DFT results

NaFe4Al8 (space group I4/mmm) by r²SCAN → theoretical density 4.03 g/cm³, E_compound − E_competing phases 43 meV per atom, cohesive energy 3.92 eV per atom, Fermi-level density of states 0.44 per eV per atom
CsTl4ClF4 (space group P-1) by r²SCAN+rVV10 → theoretical density 6.93 g/cm³, cohesive energy 3.39 eV per atom
KZrSe2 (space group R-3m) by HSE → theoretical density 4.74 g/cm³
Gd2Zn6Ge3 (space group P-62m) by GGA-PBE → theoretical density 7.53 g/cm³, E_compound − E_competing phases -15 meV per atom, cohesive energy 2.69 eV per atom, Fermi-level density of states 0.20 per eV per atom
potassium hexafluoroplatinate(IV) (space group P-3m1) by r²SCAN+rVV10 → theoretical density 5.05 g/cm³, E_compound − E_competing phases -79 meV per atom, cohesive energy 3.89 eV per atom
ScTa5Pt2 (space group P-4m2) by GGA-PBE → theoretical density 15.76 g/cm³, E_compound − E_competing phases 86 meV per atom, cohesive energy 7.41 eV per atom, Fermi-level density of states 0.59 per eV per atom
Zr2AlGe2 (space group P4/mbm) by r²SCAN → theoretical density 6.45 g/cm³, E_compound − E_competing phases 142 meV per atom, cohesive energy 5.14 eV per atom, Fermi-level density of states 0.53 per eV per atom
PrMgZn2 (space group Fm-3m) by GGA-PBE → theoretical density 5.68 g/cm³, E_compound − E_competing phases -59 meV per atom, Fermi-level density of states 0.41 per eV per atom
Na3Mn2NiP3 (space group Pmmn) by r²SCAN → theoretical density 3.52 g/cm³, E_compound − E_competing phases 41 meV per atom, cohesive energy 3.34 eV per atom, Fermi-level density of states 0.28 per eV per atom
Mn2CrNbO6 (space group R3) by r²SCAN+U → theoretical density 5.20 g/cm³
ZrTcP (space group Pnma) by r²SCAN → theoretical density 7.80 g/cm³, cohesive energy 6.20 eV per atom, Fermi-level density of states 0.427 per eV per atom
NiRh2 (space group Immm) by r²SCAN → theoretical density 11.40 g/cm³, E_compound − E_competing phases 42 meV per atom, cohesive energy 5.14 eV per atom, Fermi-level density of states 1.39 per eV per atom
tungsten trioxide (space group P21/c) by r²SCAN → theoretical density 7.25 g/cm³, cohesive energy 6.44 eV per atom [lab value: WO3 (triclinic, P-1): cohesive energy 6.3084 eV per atom (0 K); WO3 (α): density 7.29 g/cm³ (theoretical (fully dense) density)]
LiPSO6 (space group P1) by r²SCAN → theoretical density 2.40 g/cm³, E_compound − E_competing phases 60 meV per atom, cohesive energy 4.62 eV per atom
Ba2AgO3 (space group Immm) by HSE → theoretical density 6.58 g/cm³
Ca4Pt5Au3 (space group P2/m) by r²SCAN → theoretical density 12.26 g/cm³, E_compound − E_competing phases 39 meV per atom, cohesive energy 4.80 eV per atom, Fermi-level density of states 0.40 per eV per atom
ScMg (space group P-6m2) by GGA-PBE → theoretical density 2.39 g/cm³, cohesive energy 2.73 eV per atom, Fermi-level density of states 1.83 per eV per atom
LiNiF4 (space group P21/c) by r²SCAN+U → theoretical density 3.87 g/cm³, E_compound − E_competing phases 4 meV per atom
ordered InSb0.25As0.75 (space group I-42m) by r²SCAN → theoretical density 5.56 g/cm³, E_compound − E_competing phases 16 meV per atom, cohesive energy 2.93 eV per atom
TiTcSi2 (space group Pmc21) by r²SCAN → theoretical density 6.08 g/cm³, E_compound − E_competing phases 185 meV per atom, cohesive energy 5.62 eV per atom, Fermi-level density of states 0.54 per eV per atom
CoAlO3 (space group R32) by r²SCAN+U → theoretical density 5.23 g/cm³
HfZr5Ir3 (space group Fmmm) by r²SCAN → theoretical density 11.02 g/cm³, E_compound − E_competing phases 45 meV per atom, cohesive energy 6.98 eV per atom, Fermi-level density of states 0.92 per eV per atom
Zr2Mo3B14 (space group P-6m2) by r²SCAN → theoretical density 6.03 g/cm³, E_compound − E_competing phases 51 meV per atom, cohesive energy 6.55 eV per atom, Fermi-level density of states 0.20 per eV per atom
LuOs2Ge2 (space group I4/mmm) by r²SCAN → theoretical density 13.35 g/cm³, cohesive energy 5.99 eV per atom, Fermi-level density of states 0.58 per eV per atom
Mg2Mn2AsBr5 (space group Cmmm) by r²SCAN+U+rVV10 → theoretical density 4.32 g/cm³
LuAlO3 (space group Pnma) by GGA-PBE → theoretical density 8.12 g/cm³, E_compound − E_competing phases 25 meV per atom, cohesive energy 6.65 eV per atom [lab value: density 8.34 g/cm³ (perovskite, single crystal)]
FeNi3Be3Si (space group R3) by GGA-PBEsol → theoretical density 6.30 g/cm³, Fermi-level density of states 0.46 per eV per atom
UIrGe2 (space group Immm) by r²SCAN → theoretical density 12.40 g/cm³, E_compound − E_competing phases -66 meV per atom, cohesive energy 5.73 eV per atom, Fermi-level density of states 0.60 per eV per atom
CsPt3Tl (space group P-3m1) by r²SCAN → theoretical density 8.42 g/cm³, cohesive energy 3.98 eV per atom, Fermi-level density of states 0.91 per eV per atom
EuVN2 (space group R-3m) by GGA-PBE → theoretical density 8.25 g/cm³, E_compound − E_competing phases 267 meV per atom, cohesive energy 5.42 eV per atom, Fermi-level density of states 0.49 per eV per atom
Na3WO4Cl (space group P4/nmm) by GGA-PBE → theoretical density 3.74 g/cm³, E_compound − E_competing phases -11 meV per atom, cohesive energy 4.95 eV per atom
RbFeF3 (space group C2/m) by r²SCAN+rVV10 → theoretical density 4.47 g/cm³, E_compound − E_competing phases 31 meV per atom, cohesive energy 4.37 eV per atom